Calculated properties

Formula; Symmetry; Method; Bare conduction-electron plasma energy Ep [eV]; Minimum unscreened plasma energy over polarizations [eV]; Position of the lowest plasmon resonance [eV]; −ε′/ε″ (633 nm); Opaque-surface solar absorptance α_sol [%]; Daylight transmittance of a 10 nm film [%]
Y₂Ag₃In; Fmmm; DFT-r2SCAN; 3.95; 3.63; 11.41; 0.63; 37; 41
SrIrIn; Pnma; DFT-r2SCAN; 3.77; 3.33; 11.64; 0.09; 42; 22